According to PW6B95-D3(BJ)//ωB97X-D3(BJ), the reactant complex of the gas-phase protolysis ScCp2Cl + CH3CH2OH → Sc(CH3CH2O)Cp2 + HCl (singlet) (remark: not checked against measurements) has a 298 K enthalpy referenced to the isolated reactants of -83.2 kJ/mol.
At the RPBE//rev-vdW-DF2 level, the reaction Ir(MeCp)(cod)* → Ir(cyclo[CCH2CH2CHCHCH2CH2CH])(MeCp)* + H* on Ir(211) precovered with 7.7 CO per nm² (1.82 nm² cell, cod: 1,5-cyclooctadiene) (remark: it binds differently on the clean surface) shows a change in apparent activation energy relative to the clean surface, both measured from the gas phase of 5.95 eV.
At the DFT (r2SCAN) level, an O atom (bonded to 2 Ga at 1.82 to 1.85 Å) in amorphous In-Ga-Zn oxide (In:Ga:Zn = 1:4:1) (defect-free, quenched sample 6) (remark: such values missed their lab check; a learned potential made the glass; the sign means little, as η is near 1) shows a C_Q (e²qQ/h) of ¹⁷O of -4.80 MHz and a quadrupole asymmetry parameter η of 0.97.
At the DFT (r2SCAN) level, an O atom (bonded to 1 Ga and 3 Zn at 1.85 to 2.06 Å) in amorphous In-Ga-Zn oxide (In:Ga:Zn = 2:1:3) (defect-free, quenched sample 3) (remark: such values missed their lab check; a learned potential made the glass) shows a C_Q (e²qQ/h) of ¹⁷O of -2.87 MHz and a quadrupole asymmetry parameter η of 0.64.
According to HISS + one-dimensional multiphonon theory with HSE06 coupling, Ta on Hf's site next to interstitial H in HfZrO4 (space group Pc) (net spin 1 μB at charge -1 and 0 μB at charge -2, in a metastable form at charge -2) (remark: a lower electronic state was found; such values missed their lab check badly, and real capture can be far faster) has a direct multiphonon electron capture cross-section at 300 K, charge state -1 of 1.1e-18 cm².
According to r²SCAN+rVV10, the reaction Si-O + H2S → Si-SH + H-O of one molecule with one Si-O bond in glassy Si2N2O (for cleavage of one 1.63 Å bond chosen for its low transition- and final-state energies, with attack on Si bound to 3 O and 1 N, the leaving O bridging 2 Si at 120°) (remark: a learned potential made the glass; the attacked bond doesn't fully break) has a transition-state ΔZPE with respect to the free molecule and the bare glass of 0.01 eV and a ZPE correction to the reaction energy (from the gas-phase molecule and pristine glass) of 0.17 eV.
At the scalar-relativistic PBE0 level, an isolated system of one neutral tantalum atom and one neutral mercury atom (lowest-lying state found, classical elastic scattering, repulsive part of the interaction, vs. relative kinetic energy) (remark: not checked against measurements) shows a cross section for momentum transfer at an energy of 100 eV of 5.66 Å², a cross section for momentum transfer at an energy of 300 eV of 3.73 Å², a cross section for momentum transfer at an energy of 1000 eV of 2.23 Å² and a cross section for momentum transfer at an energy of 3000 eV of 1.31 Å².
According to HSE06//r²SCAN+rVV10, the removal of one surface atom as GaO(g) on bare GaAs(110) following oxygen adsorption, 8.9 × 10¹⁴ cm⁻² O added (1.35 nm^2 surface supercell) (remark: not checked against measurements; a rebuilt layer, which a real surface needn't reach; an upper bound) has a ΔE_removal at the most favorable site found, with any ligands drawn from the surface of 5.93 eV.
At the rev-vdW-DF2 level, SiHCl2 adsorbed on an IrSi(011) slab (axes b < a < c), Si-terminated and precovered with 8.9 Cl per nm² (cell cross-section 1.57 nm^2) (remark: the layer rearranges into a higher form than its reference, and a lower one may exist; an adsorbed state may be short-lived) shows a Bader charge on the adsorbate (net) of 0.24 e, a change in work function due to adsorption of -0.23 eV and a maximum harmonic vibrational wavenumber of the adsorbate of 1523 cm⁻¹.
At the RPBE//rev-vdW-DF2 level, MoBr4(g) + 10/3 SiH3N(CH3)2(g) → MoSi2(s) + 4/3 SiBr3N(CH3)2(g) + 2 CH3NCH2(g) + 6 H2(g) (remark: this method missed its lab check, putting depositions too far uphill) shows a ΔE_elec of reaction of -0.92 eV, a reaction free energy ΔG(T = 200 °C, pi = 1 bar for each gas) of -3.89 eV, a reaction free energy ΔG(T = 300 °C, pi = 1 bar for each gas) of -4.41 eV and a reaction free energy ΔG(T = 400 °C, pi = 1 bar for each gas) of -4.94 eV.
At the DFT (r2SCAN) level, the recoil ejection of TiF from the surface of (100) surface of TiN, initially bare, with 11.2 fluorine atoms added per square nanometer (TiF launched as a whole along the outward normal, its Ti having 5 bonds to surface N and lying 1.76 Å below the outermost atom, 0.71 nm² surface cell, T = 0 K) shows an average Ti-N bond length to the surface before the kick of 2.17 angstrom, an intra-group Ti-F bond length in the unkicked structure of 1.75 angstrom, a summed Bader atomic charges of the moiety before the momentum kick of 1.48 e, a Bader effective charge of the struck titanium atom before momentum transfer of 2.04 e and a mean Bader charge on the bonded N neighbors before the kick of -1.64 e.
At the hybrid DFT (HSE06) level, the F_O–P_Si complex in zircon-type O4SiZr (charge +1, spin 1/2, about Cs symmetry, nucleus: Si with 4 O at 1.63 to 1.65 Å, 2.72 Å from the atom with the most spin) (remark: this charge is never the stable one; the isotropic part lacks core polarization) shows a Si-29 contact hyperfine constant of 16.4 MHz and an anisotropic part b of the silicon-29 hyperfine interaction (where A∥ = a + 2b) of -0.99 MHz.
At the binary-encounter-Bethe (BEB) theory on G0W0 levels//ωB97X-D3(BJ) level, gaseous GaH3(C2H4) (name: (ethylene)trihydridogallium) (remark: not checked against measurements) shows a 12 eV total electron ionisation (EI) cross-section of 0.430 Å², a 15 eV total electron ionisation (EI) cross-section of 1.60 Å², a 20 eV total electron ionisation (EI) cross-section of 3.84 Å², a 30 eV total electron ionisation (EI) cross-section of 7.02 Å², a 50 eV total electron ionisation (EI) cross-section of 9.50 Å² and a 70 eV total electron ionisation (EI) cross-section of 9.95 Å².
At the r²SCAN+rVV10 level, the etch step (*O)SiF3 + HF(g) + NH3(g) → *OH + NH3(g) + SiF4(g) (HF breaking the last Si-O back bond, with NH3 as the proton's relay; once the site has reacted with 2 HF) on amorphous SiO2 with 1.4 free OH per nm² (at the Si that starts bonded to F at 1.56, F at 1.57, F at 1.58 and O at 1.59 Å, whose 1.59 Å bond breaks, 1.45 nm² cell) (remark: this method missed its lab check on barriers; a barrierless path may exist; a higher saddle may lie on the way; one patch of a glass that a learned potential made; one site of one small amorphous model; the saddle covers only a later part of the step; the surface is metastable, as it has a lower form) shows an energy barrier measured from the path's initial state of 0.40 eV, an E(TS) − E(separated reactants) of -1.23 eV and an overall Ea (max. rise from any state to a later one, incl. desorption) of 1.59 eV.
According to r²SCAN-D4/SMD//B3LYP-D4, the H3PO4-assisted reaction of H2O with Si(SiH3)2F-H (Si cluster model) that breaks the Si–H bond in aqueous solution (3 additional explicit water molecules, 1 M etchant, associative mechanism) (remark: this method missed its lab check; in ωB97M-V/SMD it lies below a neighboring minimum, so is no barrier from that side) has a free energy of the hydrogen-transfer transition state TS2 with respect to the isolated reactants at 25 °C of 45.6 kJ/mol.
At the BEEF-vdW on rev-vdW-DF2 geometries level, an ordered monolayer of the thiol C18H38S (R-SH → RS* + ½ H2, R = octadecyl) on bare Co(0001) surface (remark: not checked against measurements; a small difference, which magnifies errors) shows a differential reaction energy per molecule from 3.81 to 4.76 molecules/nm² (negative = favorable) of -1.5 eV and a differential reaction energy per molecule from 4.76 to 5.44 molecules/nm² (negative = favorable) of -3.7 eV.